{"formula": "stishovite (silicon(IV) oxide)", "xc": "PBE", "energy relative to the C2/c phase [meV atom⁻¹]": 192.0}